When a neutral O interstitial (Oᵢ) in Mg₃CdZn₃O₇ in #8 (28-atom supercell, referenced to the pure elements) is calculated with DFT (r2SCAN), the E_form is 1.37 eV.